Simulation summary

Q: What does HSE06 give for V<sub>6</sub>Pd<sub>3</sub>Ni<sub>2</sub>Ag (space group No. 12)?
A: The calculated E<sub>g</sub> is 0.00 eV.